{"formula": "bixbyite In2O3", "sg": "Ia-3", "case": "interstitial Ni, charge +2, 2 unpaired electrons", "xc": "r2SCAN", "distance from Ni to In (the 2nd to 4th nearest In) [Å]": 2.64, "stretching force constant between Ni and In (the 2nd to 4th nearest In) [eV/Å²]": 5.3}